DFT results

Calculations on F_i in amorphous InGaZnO4 generated with a cooling rate of 270 K/ps (Fermi level at the conduction band minimum, against ½F2) with HISS (remark: a learned potential made the glass; not checked against measurements) yield a σ(E_f) over sites, q = -1 of 0.34 eV.